Simulation summary

Q: What does r2SCAN meta-GGA give for Sc3Pt3Al2 (space group P63/mcm)?
A: The size of the Al NMR quadrupolar coupling CQ is 0.496 MHz and the highest Al NQR frequency is 0.149 MHz.

Q: What does r2SCAN meta-GGA give for CaPd2Au5 (space group Pbam)?
A: The size of the Pd NMR quadrupolar coupling CQ is 45.2 MHz and the highest Pd NQR frequency is 13.2 MHz.

Q: What does r²SCAN+rVV10 give for CsLiSrBr4 (space group P21/m)?
A: The size of the Li NMR quadrupolar coupling CQ is 0.028 MHz, the highest Li NQR frequency is 0.014 MHz, the main component Vzz of the EFG tensor at Sr is 3.88 ×10²¹ V/m², the EFG asymmetry (Sr) is 0.96, the size of the Sr NMR quadrupolar coupling CQ is 28.6 MHz and the highest Sr NQR frequency is 4.39 MHz.

Task: estimate the r2SCAN meta-GGA result for NbVC2 (space group R-3m).
Answer: size of the V NMR quadrupolar coupling CQ 0.936 MHz, highest V NQR frequency 0.200 MHz, main component Vzz of the EFG tensor at C 0.09 ×10²¹ V/m² and EFG asymmetry (C) 0.10

Task: estimate the r²SCAN+rVV10 result for C14H11NO (space group P2_1).
Answer: size of the N NMR quadrupolar coupling CQ 2.04 MHz and highest N NQR frequency 1.87 MHz

Q: What does r2SCAN meta-GGA give for Pd6Zn2Bi (space group C2/m)?
A: The size of the Bi NMR quadrupolar coupling CQ is 259 MHz and the highest Bi NQR frequency is 39.8 MHz.

Task: estimate the r2SCAN meta-GGA result for SrLa2Mg3 (space group P4/mmm).
Answer: size of the La NMR quadrupolar coupling CQ 15.9 MHz and highest La NQR frequency 3.40 MHz

Task: estimate the r2SCAN meta-GGA result for Ca2MgSbN (space group P4/mmm).
Answer: size of the Mg NMR quadrupolar coupling CQ 23.9 MHz, highest Mg NQR frequency 7.17 MHz, main component Vzz of the EFG tensor at Sb -15.6 ×10²¹ V/m², EFG asymmetry (Sb) 0.00, size of the Sb NMR quadrupolar coupling CQ 205 MHz and highest Sb NQR frequency 61.5 MHz

Task: estimate the r2SCAN meta-GGA result for Pt2GaBi (space group P2_1/m).
Answer: size of the Bi NMR quadrupolar coupling CQ 24.8 MHz and highest Bi NQR frequency 4.11 MHz

Task: estimate the r2SCAN meta-GGA result for Tutton salt Rb2Zn(SeO4)2·6H2O.
Answer: size of the Zn NMR quadrupolar coupling CQ 10.3 MHz, highest Zn NQR frequency 3.07 MHz, main component Vzz of the EFG tensor at Se -1.45 ×10²¹ V/m² and EFG asymmetry (Se) 0.76

Q: What does r2SCAN meta-GGA give for ScTi2Zn6 (space group P6/mmm)?
A: The size of the Ti NMR quadrupolar coupling CQ is 32.7 MHz, the highest Ti NQR frequency is 7.01 MHz, the main component Vzz of the EFG tensor at Zn is 5.93 ×10²¹ V/m², the EFG asymmetry (Zn) is 0.01, the size of the Zn NMR quadrupolar coupling CQ is 17.5 MHz and the highest Zn NQR frequency is 5.25 MHz.

Q: What does r²SCAN+rVV10 give for Cs3Rb2InI6 (space group C2/m)?
A: The size of the In NMR quadrupolar coupling CQ is 6.82 MHz and the highest In NQR frequency is 1.13 MHz.

Q: What does r2SCAN meta-GGA give for EuGdMg2 (space group P4/mmm)?
A: The size of the Gd NMR quadrupolar coupling CQ is 176 MHz, the highest Gd NQR frequency is 88.3 MHz, the main component Vzz of the EFG tensor at Mg is -0.23 ×10²¹ V/m², the EFG asymmetry (Mg) is 0.32, the size of the Mg NMR quadrupolar coupling CQ is 1.09 MHz and the highest Mg NQR frequency is 0.321 MHz.

Q: What does r2SCAN meta-GGA give for CaPdGa2Al4 (space group P4/mmm)?
A: The size of the Ga NMR quadrupolar coupling CQ is 1.76 MHz, the highest Ga NQR frequency is 0.878 MHz, the main component Vzz of the EFG tensor at Al is 1.44 ×10²¹ V/m², the EFG asymmetry (Al) is 0.29, the size of the Al NMR quadrupolar coupling CQ is 5.09 MHz and the highest Al NQR frequency is 1.50 MHz.

Task: estimate the r2SCAN meta-GGA result for BaCoGa2 (space group Cmcm).
Answer: size of the Co NMR quadrupolar coupling CQ 24.7 MHz, highest Co NQR frequency 5.04 MHz, main component Vzz of the EFG tensor at Ga 6.39 ×10²¹ V/m², EFG asymmetry (Ga) 0.50, size of the Ga NMR quadrupolar coupling CQ 26.4 MHz and highest Ga NQR frequency 13.8 MHz

Q: What does r2SCAN meta-GGA give for Er3CuGeS7 (space group P6_3)?
A: The size of the Ge NMR quadrupolar coupling CQ is 7.20 MHz and the highest Ge NQR frequency is 1.20 MHz.

Task: estimate the r²SCAN+rVV10 result for ThBiSb (space group P4/nmm).
Answer: size of the Bi NMR quadrupolar coupling CQ 697 MHz, highest Bi NQR frequency 116 MHz, main component Vzz of the EFG tensor at Sb 8.83 ×10²¹ V/m², EFG asymmetry (Sb) 0.00, size of the Sb NMR quadrupolar coupling CQ 116 MHz and highest Sb NQR frequency 34.8 MHz

Q: What does r2SCAN meta-GGA give for ScNiBC (space group P4/nmm)?
A: The size of the Ni NMR quadrupolar coupling CQ is 19.4 MHz, the highest Ni NQR frequency is 9.72 MHz, the main component Vzz of the EFG tensor at B is -1.64 ×10²¹ V/m², the EFG asymmetry (B) is 0.00, the size of the B NMR quadrupolar coupling CQ is 1.61 MHz and the highest B NQR frequency is 0.805 MHz.

Task: estimate the r2SCAN meta-GGA result for LaIrAs (space group P6_3/mmc).
Answer: size of the As NMR quadrupolar coupling CQ 26.7 MHz and highest As NQR frequency 13.3 MHz

Q: What does r²SCAN+rVV10 give for K2PdI2Br2 (space group Pmm2)?
A: The size of the Br NMR quadrupolar coupling CQ is 230 MHz and the highest Br NQR frequency is 115 MHz.

Task: estimate the r²SCAN+rVV10 result for C15H16Br2Cl2O4V (space group P2/c).
Answer: size of the Br NMR quadrupolar coupling CQ 263 MHz, highest Br NQR frequency 133 MHz, main component Vzz of the EFG tensor at Cl 36.2 ×10²¹ V/m², EFG asymmetry (Cl) 0.08, size of the Cl NMR quadrupolar coupling CQ 71.5 MHz and highest Cl NQR frequency 35.8 MHz

Task: estimate the r2SCAN meta-GGA result for MgAg2ZnAl (space group P3m1).
Answer: size of the Zn NMR quadrupolar coupling CQ 16.9 MHz, highest Zn NQR frequency 5.08 MHz, main component Vzz of the EFG tensor at Al -2.83 ×10²¹ V/m², EFG asymmetry (Al) 0.00, size of the Al NMR quadrupolar coupling CQ 10.0 MHz and highest Al NQR frequency 3.01 MHz

Task: estimate the r2SCAN meta-GGA result for NaAlCr2O8 (space group C2/m).
Answer: size of the Al NMR quadrupolar coupling CQ 0.656 MHz, highest Al NQR frequency 0.185 MHz, main component Vzz of the EFG tensor at Cr 1.38 ×10²¹ V/m², EFG asymmetry (Cr) 0.29, size of the Cr NMR quadrupolar coupling CQ 5.02 MHz and highest Cr NQR frequency 2.54 MHz

Task: estimate the r2SCAN meta-GGA result for Rb3NbF8 (space group P63mc).
Answer: size of the Nb NMR quadrupolar coupling CQ 37.9 MHz and highest Nb NQR frequency 6.31 MHz

Q: What does r2SCAN meta-GGA give for Cs2Li3GaS4 (space group Ibam)?
A: The size of the Ga NMR quadrupolar coupling CQ is 6.29 MHz, the highest Ga NQR frequency is 3.16 MHz, the main component Vzz of the EFG tensor at S is 9.10 ×10²¹ V/m², the EFG asymmetry (S) is 0.06, the size of the S NMR quadrupolar coupling CQ is 15.3 MHz and the highest S NQR frequency is 7.64 MHz.

Task: estimate the r2SCAN meta-GGA result for LiThNS (space group P4/nmm).
Answer: size of the Th NMR quadrupolar coupling CQ 2639 MHz, highest Th NQR frequency 792 MHz, main component Vzz of the EFG tensor at N 0.69 ×10²¹ V/m², EFG asymmetry (N) 0.00, size of the N NMR quadrupolar coupling CQ 0.342 MHz and highest N NQR frequency 0.256 MHz

Q: What does r2SCAN meta-GGA give for K2ZnSb(SH)S3 (space group P-1)?
A: The size of the Sb NMR quadrupolar coupling CQ is 371 MHz, the highest Sb NQR frequency is 111 MHz, the main component Vzz of the EFG tensor at H is 2.25 ×10²¹ V/m², the EFG asymmetry (H) is 0.04, the size of the H NMR quadrupolar coupling CQ is 0.155 MHz and the highest H NQR frequency is 0.118 MHz.

Task: estimate the r²SCAN+U result for MgCoO3 (space group Pnma).
Answer: size of the Co NMR quadrupolar coupling CQ 139 MHz and highest Co NQR frequency 29.4 MHz

Task: estimate the r²SCAN+rVV10 result for Cs3RbMg2Cl8 (space group P-3m1).
Answer: size of the Mg NMR quadrupolar coupling CQ 5.56 MHz and highest Mg NQR frequency 1.67 MHz

Task: estimate the r²SCAN+rVV10 result for Ba(OH)At (space group Pnma).
Answer: size of the O NMR quadrupolar coupling CQ 8.26 MHz, highest O NQR frequency 2.48 MHz, main component Vzz of the EFG tensor at H 4.50 ×10²¹ V/m², EFG asymmetry (H) 0.01, size of the H NMR quadrupolar coupling CQ 0.311 MHz and highest H NQR frequency 0.234 MHz

Task: estimate the r2SCAN meta-GGA result for In2TiTa2S6 (space group C2/m).
Answer: size of the Ti NMR quadrupolar coupling CQ 13.3 MHz, highest Ti NQR frequency 2.60 MHz, main component Vzz of the EFG tensor at Ta 8.86 ×10²¹ V/m², EFG asymmetry (Ta) 0.03, size of the Ta NMR quadrupolar coupling CQ 679 MHz and highest Ta NQR frequency 146 MHz

Q: What does r2SCAN meta-GGA give for BaCu2BSe4 (space group I-42m)?
A: The size of the Cu NMR quadrupolar coupling CQ is 3.64 MHz, the highest Cu NQR frequency is 1.82 MHz, the main component Vzz of the EFG tensor at B is 0.12 ×10²¹ V/m², the EFG asymmetry (B) is 0.00, the size of the B NMR quadrupolar coupling CQ is 0.122 MHz and the highest B NQR frequency is 0.061 MHz.